Simulation summary

According to r²SCAN+U shifted to the HSE06 gap, delafossite CuCoO<sub>2</sub> (space group #166) has a n<sub>∞</sub> of 2.72, an optical permittivity ε<sub>opt</sub> of 7.41, a refractive index at 589 nm of 2.98, an optical anisotropy Δn in the long-wavelength limit of 0.171, a birefringence Δn at 589 nm of 0.239 and a direct absorption onset at α = 1 μm⁻¹ of 3.21 eV.

According to DFT (r2SCAN), barium platinum phosphide (BaPtP) (space group #187) has a volume per atom of 24.2 Å³ per atom.

At the DFT (r2SCAN) level, barium iron cobalt arsenide (BaFeCoAs<sub>2</sub>) (space group #119) shows a product of resistivity and electron mean free path along the least favourable axis of 55.7 ×10⁻¹⁶ Ω m².

According to DFT (r2SCAN), Mo<sub>2</sub>AsS<sub>2</sub> (space group #11) has an unscreened Drude plasma energy of 2.67 eV, a smallest principal Drude plasma energy ħω_p of 1.24 eV, a first (lowest) plasmon energy of 22.54 eV, a solar energy absorption of an opaque layer of 57 %, a daylight transmittance of a 10 nm film of 30 % and a hyperbolic bandwidth of 0.00 eV.

At the DFT (r2SCAN) level, LiYHf2N4 (space group Cmcm) shows a m<sub>e</sub>* (DOS) of 0.49 m_e, a conduction-band effective DOS at 300 K of 8.6e+18 per cm³, a CB1–CB2 separation of 0.59 eV, an effective hole mass of 0.96 m_e, a hole DOS effective mass of 1.4 m_e and a N<sub>v</sub> at 300 K of 4.3e+19 per cm³.

At the DFT (r2SCAN) level, MgRh<sub>3</sub>Zn<sub>4</sub> intermetallic (space group #123) shows a DOS at E<sub>F</sub> of 0.25 per eV per atom.

At the DFT (r2SCAN) level, Au<sub>3</sub>GaSn intermetallic (space group #11) shows an E<sub>form</sub> of -0.10 eV/atom.

At the DFT (r2SCAN) level, strontium ruthenium platinum germanide (Sr<sub>2</sub>RuPt<sub>3</sub>Ge<sub>4</sub>) (space group #115) shows an absorption cross section per unit volume of a small sphere in water from 400 to 700 nm of 23 μm²/μm³ and an absorption cross section per unit volume of a small sphere in water from 700 to 1350 nm of 5.0 μm²/μm³.